First-principles data

Formula	System	Theory	Remark	Result
bare GaAs(110)	reaction H2S → SH* + H* (dissociative adsorption), 1.35 nm² cell	transition-state theory on r2SCAN+rVV10	this method missed its lab check on barriers	log10 of the rate constant in s⁻¹ from the adsorbed state at 400 °C 6.1
otherwise clean Si(001)-2×1, with its top layer of Ge	reaction SnH2* → SnH* + H* (decomposition of an adsorbed fragment; the group's H moves to a surface Ge atom that is two bonds from its site) bridging the two atoms of one dimer (Ge and Ge), 2.36 nm² cell	transition-state theory on HSE06-D3(BJ)//r2SCAN+rVV10	r2SCAN+rVV10 missed its lab check on barriers	log₁₀[k(400 °C)/s⁻¹] for the barrier-crossing step 8.4; log₁₀[k(600 °C)/s⁻¹] for the barrier-crossing step 9.4; log₁₀[k(800 °C)/s⁻¹] for the barrier-crossing step 10.0; log₁₀[k(1000 °C)/s⁻¹] for the barrier-crossing step 10.4
anatase TiO2(001) with a terminal hydroxyl coverage of 4.7 OH/nm²	reaction O-H* + TiI4 → O-TiI3* + HI (first ligand exchange), 1.28 nm² surface cell	transition-state theory on r2SCAN+rVV10	this method missed its lab check on barriers; a lower path may exist; the products lie above the transition state; the saddle may be that of another motion	log10 of the rate coefficient in s⁻¹ for the barrier crossing out of an intermediate at 400 °C 5.6
(001)-(2×1) surface of Si0.75Ge0.25 strained to silicon (−1.0%), hydrogen-terminated away from the reaction site	reaction Cl* + H* → HCl(g) (recombinative desorption) at neighbouring atoms of two dimers in one row (Si-Cl and Ge-H), 2.36 nm² surface cell	transition-state theory on rev-vdW-DF2//r2SCAN+rVV10	r2SCAN+rVV10 missed its lab check on barriers; a lower path may exist; one random arrangement of the alloy; the saddle may be that of another motion	lg(k/s⁻¹) at 400 °C -3.9; lg(k/s⁻¹) at 600 °C 0.4; lg(k/s⁻¹) at 800 °C 3.1; lg(k/s⁻¹) at 1000 °C 4.9
β-phase Si3N4(0001) with mixed surface termination, 6.0 NH2 plus 6.0 NH per nm²	etch step (*N)2(*NH)Si(NH2) + HF(g) + MeOH(g) → (*N)2(*NH)SiF + CH3OH(g) + NH3(g) (HF replacing NH2, with MeOH as the proton's relay), 1.50 nm² surface cell	transition-state theory on ωB97M-V//r2SCAN+rVV10 with a CCSD(T) cluster correction	r2SCAN+rVV10 missed its lab check on barriers; other bonds change too	log10 of the rate constant (s⁻¹) from the adsorbed state at 25 °C -6.2; log10 of the rate constant (s⁻¹) from the adsorbed state at 250 °C 2.1; log10 of the rate constant (s⁻¹) from the adsorbed state at 600 °C 6.6
Ru(10-10) + 1.1 F nm⁻² (terrace)	etch step *Ru + *F → RuF(g) (the Ru is an adatom, and takes F from the terrace), 0.92 nm² surface cell	transition-state theory on rev-vdW-DF2//r2SCAN+rVV10	not checked against measurements; its electronic state is in doubt; r2SCAN+rVV10's magnetism here may be an artefact; the products lie above the transition state; the saddle may be that of another motion	log10[k(25 °C)/s⁻¹] for crossing the barrier 9.5; log10[k(250 °C)/s⁻¹] for crossing the barrier 10.8; log10[k(600 °C)/s⁻¹] for crossing the barrier 11.6
otherwise clean InAs(110)	reaction Al(CH3)2* → AlCH3* + CH3* (decomposition of an adsorbed fragment; the group's CH3 moves to a surface In atom that is bonded to its site, and its Al atom bonds to a surface As atom that is two bonds from its site) at two bonded surface atoms (In-CH3 and As-Al(CH3)2), 1.57 nm² cell	transition-state theory on HSE06-D3(BJ)//r2SCAN+rVV10	r2SCAN+rVV10 missed its lab check on barriers; the surface rearranged as it relaxed	log10 of the rate constant in s⁻¹ from the start of the path at 400 °C 6.1; log10 of the rate constant in s⁻¹ from the start of the path at 550 °C 7.3; log10 of the rate constant in s⁻¹ from the start of the path at 700 °C 8.1
low-cristobalite SiO2(101) carrying 4.9 single (Q³) SiOH groups per 100 Å²	reaction O-SiHCl2* + OH → O-SiCl2* + H2O (hydrogen abstraction by a radical; following O-H* + SiHCl3 → O-SiHCl2* + HCl; the grafted Si is bonded to one O of the surface), 1.63 nm² supercell	transition-state theory on r2SCAN+rVV10	not checked against measurements; a higher saddle may lie on the way; depends by tenths of an eV on whether the radical is hydrogen-bonded; depends on whether the radical takes a hydrogen bond; the saddle covers only a later part of the step	log10 of the rate constant of crossing the barrier in s⁻¹ from the start of the path at 100 °C -4.2; log10 of the rate constant of crossing the barrier in s⁻¹ from the start of the path at 200 °C -0.8; log10 of the rate constant of crossing the barrier in s⁻¹ from the start of the path at 300 °C 1.4; log10 of the rate constant of crossing the barrier in s⁻¹ from the start of the path at 400 °C 2.9
NH-terminated TiN(111) with NH at every N site of the next layer	reaction N-H* + AlMe3 → N-AlMe2* + CH4 (first ligand exchange), 0.93 nm² surface cell	transition-state theory on rev-vdW-DF2//r2SCAN+rVV10	r2SCAN+rVV10 missed its lab check on barriers	log10 of the rate constant in s⁻¹ from the adsorbed state at 300 °C 7.5; log10 of the rate constant in s⁻¹ from the adsorbed state at 400 °C 8.2
adsorbate-free Ta(110)	reaction BCl3 → BCl2* + Cl* (dissociative adsorption), 1.23 nm² surface cell	transition-state theory on RPBE//r2SCAN+rVV10	r2SCAN+rVV10 missed its lab check on barriers	log10 of the rate constant in s⁻¹ from the adsorbed state at 100 °C 11.4; log10 of the rate constant in s⁻¹ from the adsorbed state at 200 °C 11.7
hydroxylated hexagonal-phase La2O3 (0001) (OH coverage = 10.0 nm⁻²)	reaction O-H* + O-Zr(NMe2)3* → (O)2Zr(NMe2)2* + HNMe2 (later ligand exchange; following O-H* + Zr(NMe2)4 → O-Zr(NMe2)3* + HNMe2; the grafted Zr is bonded to one O and two OH of the surface), 1.20 nm² surface cell	transition-state theory on ωB97M-V//r2SCAN+rVV10	r2SCAN+rVV10 missed its lab check on barriers	lg(k/s⁻¹) at 100 °C 9.0; lg(k/s⁻¹) at 200 °C 9.8; lg(k/s⁻¹) at 300 °C 10.3; lg(k/s⁻¹) at 400 °C 10.6
bare ZrO2(-111) slab of the monoclinic polymorph	reaction TiCl3* → TiCl2* + Cl* (further dissociation; following TiCl4 → TiCl3* + Cl*; the grafted Ti is bonded to two O of the surface), 1.33 nm² surface cell	transition-state theory on ωB97M-V//r2SCAN+rVV10	not checked against measurements	lg(k/s⁻¹) at 100 °C 11.4; lg(k/s⁻¹) at 200 °C 11.6; lg(k/s⁻¹) at 300 °C 11.8; lg(k/s⁻¹) at 400 °C 11.9
clean InP(110)	reaction AsH2C(CH3)3(g) → AsHC(CH3)3* + H* (dissociative adsorption; AsHC(CH3)3 goes to the In atom and H to the P atom) at two top atoms that face each other across a trough (bare In and bare P), 1.47 nm² cell	transition-state theory on rev-vdW-DF2//r2SCAN+rVV10	r2SCAN+rVV10 missed its lab check on barriers	log10 of the rate constant (s⁻¹) for reaction from the adsorbed state at 400 °C 10.5; log10 of the rate constant (s⁻¹) for reaction from the adsorbed state at 550 °C 10.9; log10 of the rate constant (s⁻¹) for reaction from the adsorbed state at 700 °C 11.2
hydroxylated m-HfO2(001) (7.6 bridging OH nm⁻²)	reaction O-H* + O-SiH3* → (O)2SiH2* + H2 (later ligand exchange; following O-H* + SiH3(NiPr2) → O-SiH3* + HNiPr2; the grafted Si is bonded to one O of the surface), 1.06 nm² supercell	transition-state theory on rev-vdW-DF2//r2SCAN+rVV10	r2SCAN+rVV10 missed its lab check on barriers; may be largely strain	log₁₀[k(100 °C)/s⁻¹] for the barrier-crossing step 2.1; log₁₀[k(200 °C)/s⁻¹] for the barrier-crossing step 4.2; log₁₀[k(300 °C)/s⁻¹] for the barrier-crossing step 5.5; log₁₀[k(400 °C)/s⁻¹] for the barrier-crossing step 6.4
otherwise adsorbate-free GaN(10-10) slab with an applied in-plane strain of +1.5%	reaction H* + H* → H2(g) (recombinative desorption) at two bonded surface atoms (Ga-H and N-H), 1.35 nm² surface cell	transition-state theory on HSE06-D3(BJ)//r2SCAN+rVV10	r2SCAN+rVV10 missed its lab check on barriers	lg(k/s⁻¹) at 700 °C 1.2; lg(k/s⁻¹) at 900 °C 3.3; lg(k/s⁻¹) at 1100 °C 4.8
hydroxylated (0001) surface of α-Al2O3 with a bridging OH density of 15.3 nm⁻²	reaction O-H* + (O)2BCl* → (O)3B* + HCl (later ligand exchange; following O-H* + BCl3 → O-BCl2* + HCl and then O-H* + O-BCl2* → (O)2BCl* + HCl; the grafted B is bonded to two O and one OH of the surface), 1.37 nm² surface cell	transition-state theory on r2SCAN+rVV10	this method missed its lab check on barriers; the products lie above the transition state	lg(k/s⁻¹) at 100 °C 10.4; lg(k/s⁻¹) at 200 °C 10.9; lg(k/s⁻¹) at 300 °C 11.3; lg(k/s⁻¹) at 400 °C 11.5
Si(100)-(2×1), with one OH and one H on each dimer, and every OH on the same side of the row	reaction O-H* + O-AlMe(OiPr)* → (O)2Al(OiPr)* + CH4 (later ligand exchange; following O-H* + AlMe2(OiPr) → O-AlMe(OiPr)* + CH4; the grafted Al is bonded to one O and one OH of the surface), 1.18 nm² cell	transition-state theory on HSE06-D3(BJ)//r2SCAN+rVV10 with a CCSD(T) cluster correction	r2SCAN+rVV10 missed its lab check on barriers	log₁₀[k(100 °C)/s⁻¹] for the barrier-crossing step 0.6; log₁₀[k(200 °C)/s⁻¹] for the barrier-crossing step 3.2; log₁₀[k(300 °C)/s⁻¹] for the barrier-crossing step 4.8; log₁₀[k(400 °C)/s⁻¹] for the barrier-crossing step 6.0
otherwise pristine AlN(10-10) surface	reaction GaCl2* → GaCl* + Cl* (decomposition of an adsorbed fragment; the group's Cl moves to a surface Al atom that is three or more bonds from its site, and its Ga atom bonds to a surface N atom that is two bonds from its site) at two bonded surface atoms (Al-H and N-GaCl2), 1.23 nm² supercell	transition-state theory on HSE06-D3(BJ)//r2SCAN+rVV10	r2SCAN+rVV10 missed its lab check on barriers; the surface rearranged as it relaxed	log10 of the rate constant of crossing the barrier in s⁻¹ from the start of the path at 1100 °C 12.0; log10 of the rate constant of crossing the barrier in s⁻¹ from the start of the path at 1350 °C 12.1; log10 of the rate constant of crossing the barrier in s⁻¹ from the start of the path at 1600 °C 12.1
adsorbate-free Al(111)	reaction ZnEt* → Zn* + Et* (further dissociation; following ZnEt2 → ZnEt* + Et*; the grafted Zn is bonded to three Al of the surface), 1.10 nm² surface cell	transition-state theory on r2SCAN+rVV10	not checked against measurements	lg(k/s⁻¹) at 100 °C 3.1; lg(k/s⁻¹) at 200 °C 5.0; lg(k/s⁻¹) at 300 °C 6.3; lg(k/s⁻¹) at 400 °C 7.2
clean InSb(110)	reaction PH2C(CH3)3(g) → PHC(CH3)3* + H* (dissociative adsorption; PHC(CH3)3 goes to the In atom and H to the Sb atom) at two bonded surface atoms (bare In and bare Sb), 1.80 nm² cell	transition-state theory on HSE06-D3(BJ)//r2SCAN+rVV10	r2SCAN+rVV10 missed its lab check on barriers	log10 of the rate constant in s⁻¹ from the adsorbed state at 300 °C -0.9; log10 of the rate constant in s⁻¹ from the adsorbed state at 400 °C 1.1; log10 of the rate constant in s⁻¹ from the adsorbed state at 500 °C 2.7
clean Si(001)-(2×1)	reaction C (second layer) + Si (top layer) → C (top layer) + Si (second layer) (direct exchange between the top two layers; the two bonded atoms swap places directly, with no adatom or vacancy to help), 2.36 nm² surface cell	transition-state theory on RPBE//r2SCAN+rVV10	not checked against measurements; a bare dimer is flat rather than buckled in some state; a structure isn't fully relaxed; its electronic state is in doubt; the reference surface relaxed to a lower form	lg(k/s⁻¹) at 400 °C -0.6; lg(k/s⁻¹) at 600 °C 2.6; lg(k/s⁻¹) at 800 °C 4.6; lg(k/s⁻¹) at 1000 °C 6.0
pristine NiO(100) surface	etch step *OH + *OH → *O + H2O(g) (H2O forming from OH and a neighbouring OH; once the site has reacted with 2 HBr), 1.38 nm² surface cell	transition-state theory on r2SCAN+rVV10	not checked against measurements; no Hubbard U; the initial surface may have a lower form	log10[k(25 °C)/s⁻¹] for crossing the barrier -14.4; log10[k(250 °C)/s⁻¹] for crossing the barrier -2.5; log10[k(600 °C)/s⁻¹] for crossing the barrier 3.8
ZnF2(110) with one added ZnF2 unit	ligand transfer F* + Hhfac → hfac* + HF, which hands hfac to the added Zn atom (originally bonded to 5 F), 1.65 nm² cell	transition-state theory on HSE06-D3(BJ)//r2SCAN+rVV10	r2SCAN+rVV10 missed its lab check on barriers	log10 of the rate constant (s⁻¹) from the adsorbed state at 150 °C 6.7; log10 of the rate constant (s⁻¹) from the adsorbed state at 250 °C 7.9; log10 of the rate constant (s⁻¹) from the adsorbed state at 350 °C 8.7
otherwise clean GaSb(110)	reaction SH* → S* + H* (decomposition of an adsorbed fragment; the group's H moves to a surface Sb atom that is three or more bonds from its site, and its S atom bonds to a surface Sb atom that is bonded to its site) at two bonded surface atoms (Ga-SH and Sb-H), 1.58 nm² cell	transition-state theory on rev-vdW-DF2//r2SCAN+rVV10	r2SCAN+rVV10 missed its lab check on barriers	lg(k/s⁻¹) at 400 °C 0.5; lg(k/s⁻¹) at 550 °C 2.7; lg(k/s⁻¹) at 700 °C 4.2
otherwise adsorbate-free Ge(001)-(2×1)	reaction SbH* → Sb* + H* (decomposition of an adsorbed fragment; the group's H moves to a surface Ge atom that is three or more bonds from its site) bridging neighbouring atoms of two dimers in one row (Ge and Ge), 2.56 nm² surface cell	transition-state theory on rev-vdW-DF2//r2SCAN+rVV10	r2SCAN+rVV10 missed its lab check on barriers	lg(k/s⁻¹) at 300 °C 5.2; lg(k/s⁻¹) at 400 °C 6.4; lg(k/s⁻¹) at 500 °C 7.4
Si2N2O (amorphous, surface groups per nm²: 1.7 NH2, 3.4 OH, 3.4 NH)	etch step (*NH)2(*O)SiF + HF(g) + H2O(g) → (*NH)2SiF2 + *OH + H2O(g) (HF breaking the Si-O back bond, with H2O as the proton's relay), Si center with initial d(Si–F) = 1.59 Å, d(Si–O) = 1.64 Å and d(Si–N) = 1.69, 1.71 Å, breaking the 1.64 Å bond, cell area 1.18 nm²	transition-state theory on rev-vdW-DF2//r2SCAN+rVV10	r2SCAN+rVV10 missed its lab check on barriers; a lower path may exist; a proton is already shared or passed in the adsorbed state; its edge-sharing tetrahedra may be unusually reactive; one patch of a glass that a learned potential made; one site of one small amorphous model; the surface is metastable, as it has a lower form	log10 of the rate constant in s⁻¹ for reaction from the adsorbed state at 25 °C -26.3; log10 of the rate constant in s⁻¹ for reaction from the adsorbed state at 250 °C -9.8; log10 of the rate constant in s⁻¹ for reaction from the adsorbed state at 600 °C -1.1
otherwise H-covered diamond(111)	reaction SiH3* → SiH2* + H* (decomposition of an adsorbed fragment; the group's H moves to a surface C atom that is two bonds from its site) at two neighbouring top atoms (C-SiH3 and bare C), 0.88 nm² supercell	transition-state theory on r2SCAN+rVV10	this method missed its lab check on barriers	log₁₀[k(700 °C)/s⁻¹] for the barrier-crossing step 10.5; log₁₀[k(900 °C)/s⁻¹] for the barrier-crossing step 10.9; log₁₀[k(1100 °C)/s⁻¹] for the barrier-crossing step 11.2
LaF3(0001)	ligand transfer F* + AlCl(CH3)2 → Cl* + AlF(CH3)2, which hands Cl to a top La atom (originally bonded to 9 F; already with 2 Cl in place of as many F), 1.33 nm² cell	transition-state theory on ωB97M-V//r2SCAN+rVV10	r2SCAN+rVV10 missed its lab check on barriers; a higher saddle may lie on the way; a lower path may exist; the products lie above the transition state; the saddle may be that of another motion	log10 of the rate constant (s⁻¹) from the adsorbed state at 150 °C 6.2; log10 of the rate constant (s⁻¹) from the adsorbed state at 250 °C 7.4; log10 of the rate constant (s⁻¹) from the adsorbed state at 350 °C 8.3
hydroxyl-terminated β-Ga2O3(010), 5.8 terminal OH and 5.8 bridging OH per nm²	reaction O-H* + Ga(NEt2)3 → O-Ga(NEt2)2* + HNEt2 (first ligand exchange), 1.37 nm² surface cell	transition-state theory on HSE06-D3(BJ)//r2SCAN+rVV10	r2SCAN+rVV10 missed its lab check on barriers; the products lie above the transition state	log10 of the rate constant in s⁻¹ from the adsorbed state at 100 °C 10.9; log10 of the rate constant in s⁻¹ from the adsorbed state at 200 °C 11.2; log10 of the rate constant in s⁻¹ from the adsorbed state at 300 °C 11.4; log10 of the rate constant in s⁻¹ from the adsorbed state at 400 °C 11.6
hydroxylated rutile SnO2(110) with 4.7 terminal OH and 4.7 bridging OH per nm²	reaction O-SnMe3* + H2O → O-SnMe2(OH)* + CH4 (co-reactant's ligand exchange; following O-H* + SnMe4 → O-SnMe3* + CH4; the grafted Sn is bonded to one O of the surface), 1.29 nm² surface cell	transition-state theory on r2SCAN+rVV10	this method missed its lab check on barriers; other bonds change too; sensitive to the slab's thickness	log10 of the rate constant in s⁻¹ from the adsorbed state at 300 °C 0.7; log10 of the rate constant in s⁻¹ from the adsorbed state at 400 °C 2.3
clean (10-10) face of GaN	reaction NH3(g) → NH2* + H* (dissociative adsorption; NH2 goes to the In atom and H to the N atom) at two bonded surface atoms (bare In and bare N), 1.32 nm² surface cell	transition-state theory on rev-vdW-DF2//r2SCAN+rVV10	r2SCAN+rVV10 missed its lab check on barriers	log10 of the rate constant in s⁻¹ from the adsorbed state at 700 °C 9.4; log10 of the rate constant in s⁻¹ from the adsorbed state at 900 °C 10.1; log10 of the rate constant in s⁻¹ from the adsorbed state at 1100 °C 10.6